Computed values

compound  symmetry  system  method  remark  formation energy from the elements [eV/atom]
rhombohedral AlCu3Ni3Ru  R3m  -  GGA-PBEsol  -  0.00
trigonal Ag2AuPd  P-3m1  -  r²SCAN  -  0.22
Li3Sn  Fm-3m  -  GGA-PBEsol  -  -0.42
rhombohedral Zn2BaSi  R3m  -  r²SCAN+SOC  -  -0.22
monoclinic AgPAsN  C2  ordered, space group C2, 36% unlike pairs  SevenNet-l3i5 (machine-learned potential)  -  0.09
monoclinic BiBa2Sb3Se8  Cm  -  r²SCAN+D3(BJ)  -  -0.87
orthorhombic Al3Ru4Mo  Cmmm  ordered, space group Cmmm, 42% unlike pairs  DFT-LDA  doubtful: it includes the strain energy of another functional's geometry  -0.54
orthorhombic CuZn5SiO8  Immm  -  GGA-PBEsol  -  -1.54